DFT results

HgPb4S5 in R-3m
functional: MACE-MPA-0 (machine-learned potential)
formation energy per atom: -0.42 eV per atom

Cu2GeSTe2 in Imm2, No. 44, shear strain of +1.5% between the [100] and [010] directions
functional: DFT-PBEsol
electronic density of states near the Fermi level (within about 0.2 eV): 0.262 states/eV per atom
strain-induced change in total energy: 0.298 meV/atom
shear component of the stress tensor: 0.273 GPa

CrRh2Pb in I4/mmm, No. 139, (001)-plane biaxial strain: -1%
functional: DFT-r2SCAN
calculated E_gap: 0.00 eV

K2SrCdSb2 in P-4m2, No. 115
functional: DD-PBE0
calculated E_gap: 1.24 eV

BaVMnP2 in I-4m2, No. 119, (001)-plane biaxial strain: -1.5%
functional: DFT-PBEsol
remark: doubtful
electronic density of states near the Fermi level (within about 0.2 eV): 0.584 states/eV per atom
DOS spin polarization near EF: -25.04 %
maximum site-projected spin moment: 1.716 μ_B
strain-induced change in total energy: 2.135 meV/atom
direction-averaged in-plane stress σip (positive for tension): -1.053 GPa

CoNiAgAl3 in I4/mmm, No. 139, I4/mmm-ordered, unlike-pair fraction 100%
functional: DFT (LDA)
electronic density of states near the Fermi level (within about 0.4 eV): 0.504 states/eV per atom

La2Ru2PbSi in P4mm, No. 99
functional: HSE12s+SOC
calculated E_gap: 0.00 eV

Zn3Hg3Se5Te in C2/m
functional: PET-MAD-S 1.6 (machine-learned potential)
formation energy per atom: -0.26 eV per atom

HfTiSnS6 in R-3, No. 148, R-3-ordered, unlike-pair fraction 0%
functional: HSE06+D3
calculated E_gap: 1.11 eV

Sr2Bi2O2Se3 in C2/m, No. 12, biaxially strained by +3% in the (001) plane, cell otherwise fixed
functional: DFT-r2SCAN
strain-induced change in total energy: 12.90 meV/atom
direction-averaged in-plane stress σip (positive for tension): 2.625 GPa

BaSrCaFeO6 in P42/mmc
functional: DFT-r2SCAN
magnetization M: 0.40 μB per atom

C12H30I4N2 in C2/m, No. 12, at 6 GPa
functional: DFT-HSE06
calculated E_gap: 2.52 eV